Si2N2O (disilicon dinitride oxide) in Cmc21, orthorhombic, H_i–Vac_O complex, charge -2, spin 1/2, about C1 symmetry by DD-PBE0 on HSE06 geometries → net spin on all the H atoms 0.04 electrons, net spin on all the N atoms 0.25 electrons, net spin on all the O atoms 0.07 electrons, net spin on all the Si atoms 0.64 electrons
Sn on Ga's site with added H near the interface of amorphous Al2O3 on amorphous InGa3Zn2O8, 0.7 Å into the amorphous InGa3Zn2O8 from interface 1 by r2SCAN meta-GGA (remark: one site in one model; shallow levels aren't counted) → stable charge with the Fermi level at the VBM of amorphous InGa3Zn2O8 2 e, stable charge with the Fermi level at the CBM of amorphous InGa3Zn2O8 0.00 e
F substituting for one Al atom in the top layer of Al/Ir-terminated IrAl(110), F relaxes off the site by r²SCAN+rVV10 on rescaled rev-vdW-DF2 geometries (remark: the same calculation in rev-vdW-DF2 missed its lab check on pure metals) → substitution energy (F taken from gaseous HF minus ½ H2, Al returned to solid Al) 2.52 eV, segregation energy (from the like site 4.4 Å deep, negative if this site is favored) -3.66 eV
free-standing (111) slab of nonpolar orthorhombic (Pbcn) ZrO2 with 5 cation layers, indexed on a 5.0 × 5.6 × 5.2 Å cell, in-plane lattice relaxed, with areas as cut, bare by PBEsol on r²SCAN+rVV10 geometries (remark: not checked against measurements) → energy of the crystal that it was cut from relative to the bulk monoclinic (P21/c) phase 159.5 meV per cation
a-InGaO (In:Ga = 1:1), In atom (neighbours O at 2.09, 2.21, 2.25, 2.33 and 2.35 Å; nearest metal Ga at 3.15 Å; 2.07 Å from the defect) with the most spin in its sphere at an O vacancy (charge +1; the missing O was bonded to 3 In; nearest metals In at 2.0 Å, In at 2.1 Å, In at 2.5 Å, Ga at 3.4 Å and In at 3.4 Å) by HSE06 on r²SCAN geometries (remark: not checked against measurements; a learned potential made the glass; this method's Ga and In couplings were 30 to 70% too small in two measured radicals; the isotropic part lacks core polarization; this form is never the stable one in HSE06) → isotropic ¹¹⁵In hyperfine coupling 4150 MHz, principal ¹¹⁵In hyperfine value (smallest in size) 4060 MHz, principal ¹¹⁵In hyperfine value (middle in size) 4061 MHz, principal ¹¹⁵In hyperfine value (largest in size) 4329 MHz
amorphous MoO3 with 4.1 OH per nm² (a model of molybdenum's native oxide), MoO2Br2 adsorbed, 1.46 nm² cell, gas at 10 Pa by transition-state theory on optB88-vdW//r²SCAN+rVV10 (remark: not checked against measurements; one patch of a glass that a learned potential made) → log10 of the equilibrium fractional coverage by the intact molecule, ignoring reactions (250 °C) -5.1
perovskite SrHfO3 with 1 Y for Hf and 1 F for O in 8 formula units, lowest arrangement found, stress-free, space group P1, pseudocubic axes a ≤ b ≤ c by DFT (PBEsol) (remark: not checked against measurements) → lattice constant a 4.091 Å, lattice constant b 4.094 Å, lattice constant c 4.095 Å, volume per formula unit 68.58 Å³, mean bond angle at the anions that join octahedra 154.8 degrees, largest deviation of a cell angle from 90° 0.5 degrees
CN adsorbed on Ir(111) precovered with 6.8 CN per nm², 1.03 nm² cell by rev-vdW-DF2 (remark: the layer rearranges into a higher form than its reference, and a lower one may exist) → net Bader charge on the adsorbate -0.38 e, work function change on adsorption 0.46 eV, highest harmonic wavenumber of the adsorbate 1870 cm-1
amorphous InGaZnO4 of low density (5.24 g/cm³), O atom (bonded to 2 Ga and 1 Zn; 3.42 Å from the defect) at an O vacancy (charge 0; the missing O was bonded to 2 Ga and 1 Zn; nearest metals Ga at 1.7 Å, Ga at 1.8 Å, Zn at 1.9 Å, Zn at 2.9 Å and Zn at 3.6 Å) by HSE06 on r²SCAN geometries (remark: such values missed their lab check; a learned potential made the glass) → quadrupole coupling C_Q of ¹⁷O -4.05 MHz
amorphous Ga2O3, Ga atom (with a share of the trapped electrons; neighbours O at 1.86, 1.90 and 1.98 Å; nearest metal Ga at 2.36 Å; 3.91 Å from the defect) at an O vacancy holding one H (charge -1; as H on metal; the missing O was bonded to 3 Ga; nearest metals Ga at 1.6 Å, Ga at 1.9 Å, Ga at 2.4 Å, Ga at 3.2 Å and Ga at 3.5 Å) by LAK on r²SCAN geometries (remark: such values missed their lab check; a learned potential made the glass; metals trap two of the electrons, and in HSE06 such forms are almost never as stable as charge +1) → quadrupole coupling C_Q of ⁷¹Ga 28.7 MHz, field-gradient asymmetry η 0.76
β-trisilicon tetranitride in P63/m, hexagonal, Sc_Si, in the growth that favours it most, with chemical potentials relative to the elements of -3.33 eV for Sc and -1.6 eV for Si by r²SCAN with HSE06 band edges + a polaron self-interaction correction (remark: not converged with the cell's size; not checked against measurements) → formation energy with Fermi level at valence band top (charge 0) 3.72 eV
4H-SiC(0001):H (one Si–H bond per topmost Si), reaction Si-H* + BuSH → Si-SBu* + H2 (BuSH = butanethiol), 0.98 nm² cell, gas at 10 Pa by transition-state theory on optB88-vdW//r²SCAN+rVV10 (remark: not checked against measurements; on the hexagonally stacked one of this polytype's two terraces) → log10 of the rate constant of desorption of the gaseous product in s⁻¹ (250 °C) 11.6
gaseous AlCl2(NEtMe), name: dichloro(ethylmethylamido)aluminium by binary-encounter-Bethe (BEB) theory on Hartree-Fock orbitals with an ωB97M-V threshold (remark: not checked against measurements) → total electron-impact ionization cross section at 70 eV 18.5 Å², total electron-impact ionization cross section at 100 eV 18.0 Å², total electron-impact ionization cross section at 200 eV 14.1 Å², total electron-impact ionization cross section at 500 eV 8.18 Å², total electron-impact ionization cross section at 1000 eV 4.93 Å²
amorphous In-Ga-Zn oxide (In:Ga:Zn = 1:2:1), Ga atom (bonded to 4 O; 3.51 Å from the defect) at an O vacancy (charge 0; the missing O was bonded to 1 In, 1 Ga and 1 Zn; nearest metals Ga at 1.6 Å, Zn at 1.8 Å, In at 2.0 Å, Zn at 3.4 Å and Ga at 3.5 Å) by r2SCAN meta-GGA (remark: not checked against measurements; a learned potential made the glass; with the core hole its sign may differ) → initial-state Ga 1s binding-energy shift (relative to its element's mean in the defect-free film) 0.16 eV, initial-state Ga 1s binding-energy shift (relative to the same atom without the defect) 0.06 eV
the reaction Al(CH3)Cl2* → AlCl2* + CH3* on Mo(321) by harmonic transition-state theory on rev-vdW-DF2 (remark: this method missed its lab check on barriers) → log10 of the forward rate constant in s⁻¹ (200 °C) 9.5, log10 of the forward rate constant in s⁻¹ (300 °C) 10.1, log10 of the forward rate constant in s⁻¹ (400 °C) 10.6, log10 of the backward rate constant in s⁻¹ (300 °C, per site at unit coverages) 5.1, log10 of the reaction probability per collision from the gas (300 °C) 0.0
α-quartz GeO2 in P3121, N on O's site, charge 0, spin 1/2, about C1 symmetry by DD-PBE0 on HSE06 geometries → net spin on all the Ge atoms 0.00 electrons, net spin on all the N atoms 0.93 electrons, net spin on all the O atoms 0.06 electrons
amorphous In-Ga-Zn oxide (In:Ga:Zn = 1:3:6), O atom (bonded to 4 Zn; 3.24 Å from the defect) at an O vacancy holding two H (charge +2; as one H on metal and a hydroxyl; the missing O was bonded to 1 Ga and 3 Zn; nearest metals Ga at 1.8 Å, Zn at 2.1 Å, Zn at 2.3 Å, Zn at 2.8 Å and Zn at 3.3 Å) by r2SCAN meta-GGA (remark: not checked against measurements; a learned potential made the glass; the structure isn't a minimum in HSE06; without the cell's charged background, about 0.2 eV higher per unit of positive charge; with the core hole its sign may differ) → initial-state O 1s binding-energy shift (relative to its element's mean in the defect-free film) 0.21 eV, initial-state O 1s binding-energy shift (relative to the same atom without the defect) 0.46 eV
N occupying the oxygen site in amorphous 3:1:1 In-Ga-Zn oxide, at an O site originally bonded to Ga at 1.83 Å, In at 2.07 Å, In at 2.20 Å by DD-PBE0 (remark: a learned potential made the glass; not checked against measurements, and a related check on crystals missed; one site in one model) → reaction energy of filling the O vacancy (negative if favourable) (from ½N2, charge 0 when empty and -1 when filled, Fermi level at the conduction band minimum) 1.20 eV, reaction energy of filling the O vacancy (negative if favourable) (from ½N2, charge +2 when empty and -1 when filled, Fermi level at the conduction band minimum) 0.38 eV
a-SiO2 (4.1 OH/nm²), band of the Si-O stretch of OH bonded to Si (mixed with the motion of the slab's own bonds; bend of OH bonded to Si; the higher in wavenumber of 2 such; 3 modes per cell) at the reacting site after the step O-H* + O-MoCl4* → (O)2MoCl3* + HCl (earlier: MoCl5 binds at O-H and loses Cl as HCl), 1.5 nm² cell by DFT (PBEsol) (remark: not checked against measurements; one small patch, and a learned potential made the glass; the product may have lower forms) → infrared intensity (per cell, field normal to the surface) 32 km/mol
Hf(OEt)4 adsorbed on Si(100)-(2×1), with one Cl on each dimer atom, coverage 0.42 per nm², intact by RPBE-D3//r²SCAN+rVV10 (remark: not checked against measurements; counts from the monomer, though the vapour can be largely dimers; at best metastable, as a reacted form is lower in r2SCAN+rVV10) → adsorption energy (negative if bound) -0.58 eV
gas-phase dissociative electron attachment e⁻ + BMeI → BMe + I⁻ by CCSD(T)//ωB97X-D3(BJ) (remark: not checked against measurements) → thermochemical threshold energy at 0 K -0.63 eV
gaseous FeF2(CO)2, name: dicarbonyldifluoroiron by binary-encounter-Bethe (BEB) theory on Hartree-Fock orbitals with an ωB97M-V threshold (remark: not checked against measurements; Hartree-Fock's electronic state may differ from DFT's) → electron-impact ionization rate coefficient (Maxwellian electrons, kT = 2 eV) 4.3e-17 m³/s, electron-impact ionization rate coefficient (Maxwellian electrons, kT = 3 eV) 5e-16 m³/s, electron-impact ionization rate coefficient (Maxwellian electrons, kT = 5 eV) 5e-15 m³/s, electron-impact ionization rate coefficient (Maxwellian electrons, kT = 10 eV) 3.9e-14 m³/s
reaction Ti(CH3CH(CH3)O)* → Ti(CH3C(CH3)O)* + H* on Al-terminated Al3Ti(110) by harmonic transition-state theory on r²SCAN+rVV10//rev-vdW-DF2 (remark: the same calculation in rev-vdW-DF2 missed its lab check on barriers; may include the slab's own magnetism; the barrier may be too low, as DFT didn't follow the whole path) → log10 of the backward rate constant in s⁻¹ (300 °C, per site at unit coverages) 9.5
wurtzite zinc monoxide, Vac_Zn–Cu_Zn complex, charge +1, spin 2, about C1 symmetry, nucleus: O with 3 Zn at 2.00 to 2.02 Å, 3.87 Å from the atom with the most spin by HSE06 hybrid DFT (remark: the ground state is unsure; sensitive to the k-mesh) → net p spin on the atom (in its PAW sphere) 0.676 electrons
HfO2(-111) (monoclinic, hydroxylated, 2.3 terminal OH nm⁻² + 2.3 bridging OH nm⁻²), Ru atom (bonded to 7 C) of intact adsorbed tricarbonyl(2,3-dimethylbutadiene)ruthenium, coverage 0.76 per nm² by HSE06 ΔSCF on r²SCAN+rVV10 geometries (remark: not checked against measurements; less sure for a transition metal in a compound) → core-level Ru 3d5/2 binding-energy shift (relative to Ru bonded to 7 C in gaseous Ru(dmbd)(CO)3) 0.07 eV
cleavage of the SbF–O bond in gas-phase SbOF by r²SCAN-D4//ωB97X-D3(BJ) (remark: not checked against measurements) → bond dissociation energy at 0 K 4.74 eV
TiSi (titanium monosilicide) in Pnma, orthorhombic, V_Ti–H complex, H next to 3 Ti and 4 Si by r2SCAN meta-GGA (remark: not checked against measurements) → binding energy of interstitial H to the vacancy (positive if they attract, without zero-point energy) 0.27 eV, binding energy of interstitial H to the vacancy (positive if they attract, with zero-point energy) 0.29 eV
slab model of the antipolar orthorhombic Pbca Hf0.5Zr0.5O2 (210) surface (free-standing, 8 cation layers), indexed on a 10.0 × 5.2 × 5.1 Å cell, Hf and Zr in alternate planes, bare by r²SCAN+rVV10 (remark: not checked against measurements) → effective coordination number in cation layer 1 (counted from the face with the higher vacuum level) 5.3, effective coordination number in cation layer 2 (counted from the face with the higher vacuum level) 6.7, effective coordination number in cation layer 3 (counted from the face with the higher vacuum level) 6.9, effective coordination number in cation layer 4 (counted from the face with the higher vacuum level) 6.8, effective coordination number in cation layer 5 (counted from the face with the higher vacuum level) 6.8, effective coordination number in cation layer 6 (counted from the face with the higher vacuum level) 6.9
Mn at the (11-21)[1-100] symmetric tilt grain boundary in hcp Ru, substituting for Ru, 2.39 solute atoms per nm² by LDA + Landauer transport (remark: the same calculation in r2SCAN missed its lab check on pure metals' clean boundaries; the functionals differ widely on the added resistance; what a magnetic solute adds depends strongly on the functional; may not be converged) → specific resistance added to the clean boundary's 0.038 fΩ m², specific resistance 0.433 fΩ m², mean electron reflection probability 40.4 %, Landauer conductance per area 0.9337 ×10¹⁵ S/m²
gas-phase ion-pair formation e⁻ + MoO2(OMe)2 → MoO2(OMe)⁻ + OCH3⁺ (rearranged) + e⁻ by ωB97M-V//ωB97X-D3(BJ) (remark: not checked against measurements) → thermochemical threshold energy at 0 K 9.29 eV
gaseous Ti(OH)4, name: tetrahydroxotitanium by CCSD(T)//ωB97X-D3(BJ) (remark: not checked against measurements) → vertical ionization energy 11.48 eV, adiabatic ionization energy 10.42 eV, adiabatic electron affinity 0.36 eV, anion vertical detachment energy 1.23 eV
amorphous GeS2, one He atom, at one cell's bottleneck, centred 2.38 Å from the nearest atom of the undisturbed glass, closest contact He to S 2.63 Å by rev-vdW-DF2 on r²SCAN+rVV10 geometries (remark: not checked against measurements; a learned potential made the glass; a lower path may be missing) → barrier to permeation (highest point of the easiest path through the glass, relative to the free gas) 0.20 eV, barrier to diffusion (highest point of the easiest path through the glass, relative to the lowest site) 0.23 eV